Simulation summary

- cubic Pd3Sb2S2 (space group I213), neutral antimony antisite on the sulfur site, 28-atom simulation cell: rSCAN density of states within about 0.4 eV of the Fermi level 0.333 states/eV per atom
- (010) monoclinic Si5CGe4 surface (space group Cm), 3.7 Å thick film: DFT-PBEsol calculated band gap 0.79 eV
- skutterudite ThPt4Ge12, zinc incorporated on the platinum sublattice, substituted fraction x = 1/8: DFT (r2SCAN) substitution energy 1.93 eV
- Ca4AgAu2Bi (space group R-3m): PET-OMat-S (machine-learned potential) bulk modulus 33 GPa
- La3Ni3Ge2 (space group Cmcm), (001) surface, 7.9 Å film: hybrid DFT (HSE06) calculated band gap 0.00 eV
- Pb5SSe3Te (space group I4mm), (100) surface, 6.5 Å film: hybrid DFT (HSE06) electron affinity 3.77 eV
- HfNb2TiO8 (space group Pm), neutral Nb vacancy (site 1 of 2), 24-atom cell, from the pure elements: hybrid DFT (HSE06) (remark: doubtful: it includes the strain energy of another functional's geometry) defect formation energy 6.66 eV
- WPd2 (space group Immm): EAM (force field) lowest optical phonon at the zone centre (negative if imaginary) 82.97 cm⁻¹
- NiPt3Ge2 (space group Pmc21): DFT-PBEsol transverse speed of sound in a polycrystal 1.625 km/s, elastic Debye temperature 224.0 K
- rhombohedral BaNi4O8 (space group R-3m), magnesium incorporated on the nickel sublattice (site 2 of 2), substituted fraction x = 1/8: GAM density of states within about 0.4 eV of the Fermi level 0.447 states/eV per atom, spin polarisation near the Fermi level 25.42 %, net spin moment of the cell 1.9 μB
- (110) tetragonal Fe3PtNi2 surface (space group P4/mmm), 7.3 Å thick film: HSEsol work function 4.65 eV
- Ni2In-type MnCoGe, iron incorporated on the manganese sublattice, x_Fe = 25%: hybrid DFT (HSE06) net spin moment of the cell 18.06 μB, largest spin moment on one atom 3.955 μB
- Ge5Si2 (space group Cm), P substituting for Si (site 3 of 4), 1 in 12: DFT (r2SCAN) substitution energy 0.62 eV
- orthorhombic CdHgZn2Se4 (space group Pmm2), neutral vacancy on the cadmium sublattice, 32 atoms per supercell, pure elements as reference: AM05 (remark: doubtful: it includes the strain energy of another functional's geometry) defect formation energy 2.99 eV
- monoclinic CaPdF5 (space group C2/c), oxygen incorporated on the fluorine sublattice (site 1 of 3), x_O = 3.33%: DFT (r2SCAN) (remark: doubtful: a missing or small moment may come from starting with too little spin, or none) net spin moment of the cell 1 μB, largest spin moment on one atom 0.302 μB
- (101) tetragonal MgGa2Te4 surface (space group I-42m), 21.4 Å thick film: DFT (r2SCAN) ionization potential 5.61 eV
- rhombohedral In7P6As (space group R3m), lead incorporated on the indium sublattice (site 2 of 7), substituted fraction x = 1/21: hybrid DFT (HSE06) (remark: doubtful) calculated widest gap near the Fermi level 0.424 eV, net spin moment of the cell 0.500 μB, largest spin moment on one atom 0.058 μB
- HfNbWC3 (space group P3m1), (11-20) surface, 4.7 Å film: vdW-DF2 (remark: doubtful: it includes the strain energy of another functional's geometry) surface energy 2.66 J/m²
- monoclinic Cu2ZrS3 (space group P21/m), sheet, number of layers: 2: r2SCAN+D3(BJ) (remark: doubtful: the cells may differ in a second way, such as a distortion that only some of them made, so their differences needn't come from the stated change) electron affinity 4.55 eV
- tetragonal CaTeO4 (space group I41/a), neutral vacancy on the oxygen sublattice, 24 atoms per supercell, pure elements as reference: DFT (r2SCAN) defect formation energy 1.32 eV
- tetragonal MnFe4Pt4Ni (space group P4mm): DFT (LDA) (remark: not the ground state) density of states within about 0.4 eV of the Fermi level 1.000 states/eV per atom, spin polarisation near the Fermi level -29.62 %, largest spin moment on one atom 3.339 μB
- tetragonal BeCdSnPbAs4 (space group I-4): PBEsol+D3 (remark: doubtful: it includes the strain energy of another functional's geometry) energy of mixing from BeCdSn2As4 and BeCdPb2As4 in the I-42m structure -0.195 meV/atom
- orthorhombic Te2SeO7 (space group Pmn21), sheet, 1 layer thick: r2SCAN+D3(BJ) energy of formation -0.83 eV per atom
- monoclinic Ag2ZnSiO4 (space group Pc), chromium incorporated on the silicon sublattice, substituted fraction x = 1/4: DFT (r2SCAN) lattice constant a 5.493 Å, lattice constant b 5.478 Å, lattice constant c 8.817 Å, mean distance from the doped site to its 4 nearest neighbours 1.774 Å, change in volume per atom 1.303 %